compound; system; functional; remark; segregation energy relative to a substitutional site in bulk CuAl2 (negative = favorable segregation) [eV]
Ti_Al substitutional defect at the (112) symmetric [1-10]-tilt grain boundary in θ-CuAl2; substitutional at an Al site 3.1 Å from the GB plane, one solute per 0.83 nm²; r2SCAN meta-GGA; not checked against measurements; -0.15